DFT results

According to r2SCAN with hybrid band edges, the Ge0.7Si0.3O2/GaN interface (remark: a learned potential made the glass) has a hole barrier of 2.67 eV.
At the r2SCAN+rVV10 with HSE06 band edges level, a BaO(100)/CuAlS2(110) stack shows a valence offset (film less substrate) of -0.508 eV and a conduction offset (film less substrate) of -0.417 eV.
According to r2SCAN+rVV10, Zn(0001)/AlF3(01−12) (remark: this method failed a lab check: a work of adhesion's change between two substrates) has a contact angle of 124 degrees.
At the r2SCAN+rVV10 level, the BaZnF4(010)/rhombohedral MoS2(0001) interface shows a work of separation of 0.317 J/m², a shortest distance across of 2.94 Å and an interface dipole of -0.0964 eV.
At the r2SCAN+rVV10 with HSE06 band edges level, a GeS(100)/BaSe3(100) stack shows a valence offset (film less substrate) of 1.10 eV and a conduction offset (film less substrate) of 0.931 eV.
According to r2SCAN with HSE06 band edges, Mo2C on CdS(000-1) (remark: this method failed a lab check: a barrier's change between two contacts on one III–V crystal; this method failed a lab check: a barrier's change between two nitrides or other such compounds on Si or Ge) has an electron barrier of 0.400 eV and a hole barrier of 1.76 eV.
According to HSE06+SOC, the junction between InAsP (P fraction 0.4375) and In0.75Ga0.25As0.625P0.375, (001) orientation, at the in-plane lattice constant of InP has an electron barrier from the first layer into the second of 0.0115 eV, a hole barrier from the first layer into the second of 0.0416 eV, a theoretical first layer's gap of 0.767 eV and a theoretical second layer's gap of 0.820 eV.
According to r2SCAN+rVV10 with HSE06 band edges, F-43m BN(110) on P4/ncc Sr3SiO5(101) has a valence offset (film less substrate) of 0.0468 eV and a conduction offset (film less substrate) of 0.227 eV.
According to r2SCAN+rVV10 with HSE06 band edges, the Cu(110)/P2O5(100) interface (remark: this method failed a lab check: a barrier's change between two metals on one substrate) has an electron barrier of 0.615 eV and a hole barrier of 6.99 eV.
At the r2SCAN+rVV10 with HSE06 band edges level, Pnma Sr2Ge(001) on P2/c YTaO4(001) shows a valence offset (film less substrate) of 4.05 eV and a conduction offset (film less substrate) of -0.802 eV.
According to r2SCAN, the PtGa2/GaAs(100) metal-semiconductor junction has an interface energy of 0.845 J/m².
At the r2SCAN+rVV10 with HSE06 band edges level, a Th3N4(0001)/Mg2Si(111) stack shows a valence offset (film less substrate) of -1.39 eV and a conduction offset (film less substrate) of 0.305 eV.